crystal & space group & case & method & remark & result \\
\hline
ordered Mg0.8Zn0.2S & R3m & - & SevenNet-l3i5+D3(BJ) (machine-learned potential) & - & bulk modulus B 63 GPa \\
ScPdCoGa & F-43m & - & HSE06 & not the ground state & lowest Γ-point phonon frequency excluding acoustic modes (imaginary reported as negative) 143.7 cm-1 \\
Pd9Mg2Cd & P-3m1 & - & SevenNet-0 (machine-learned potential) & - & lowest Γ-point phonon frequency excluding acoustic modes (imaginary reported as negative) 53.53 cm-1 \\
BeZn3S4 & I-42m & - & PBEsol & - & C33 116.8 GPa; C44 54.77 GPa; ω_max(Γ) of the simulation cell 530.7 cm-1; Hill-averaged Poisson ratio 0.290; longitudinal wave velocity of the polycrystalline aggregate 5.945 km/s; transverse sound velocity vt of the polycrystalline aggregate 3.235 km/s \\
SrSnSO6 & P312 & - & vdW-DF2 & - & hole effective mass (harmonic mean over directions) 4.520 m_e; Voigt–Reuss–Hill shear modulus 46.89 GPa; polycrystalline Young's modulus (Hill) 121.0 GPa; C11 213.9 GPa; C12 102.8 GPa \\
PdNiGe & P4/nmm & - & r²SCAN & - & ab-plane electron-phonon resistivity at 300 K 11.44 μΩ-cm; phonon-limited resistivity along the c axis at 300 K 12.27 μΩ-cm; electron-phonon coupling strength λ 0.122; electron MFP at 300 K 25.19 nm \\
Zn5Cu4 & I4/mmm & at 8 GPa & HSEsol & - & volume per atom 12.0 Å³ per atom \\
ordered InBr2.5Cl0.5 & P1 & - & SevenNet-l3i5+D3(BJ) (machine-learned potential) & - & Voigt–Reuss–Hill shear modulus 7.08 GPa; polycrystalline Young's modulus (Hill) 18.25 GPa; ω_max(Γ) of the simulation cell 228.2 cm-1; energy relative to the composition-weighted average of InCl3 and InBr3 in their C2/m forms 1.073 meV per atom; Hill-averaged Poisson ratio 0.290 \\